DFT results

rhombohedral Ag3NbS3Se in #160
functional: r²SCAN
elastic stiffness c13: 19.21 GPa
elastic stiffness c33: 31.81 GPa
elastic stiffness c44: 16.77 GPa
Voigt-Reuss-Hill Poisson ratio ν_VRH: 0.297
longitudinal wave speed c_L in a polycrystal: 3.002 km s⁻¹
aggregate shear-wave velocity V_S: 1.614 km s⁻¹

tetragonal LiMnBi intermetallic in #129
functional: PBEsol
remark: not the ground state
elastic stiffness c13: 25.27 GPa
elastic stiffness c33: 49.41 GPa
elastic stiffness c44: 13.47 GPa
largest local magnetic moment (spin contribution): 3.866 μ_B
M_orb for the most magnetic atomic species: 0.092 μ_B
Voigt-Reuss-Hill Poisson ratio ν_VRH: 0.357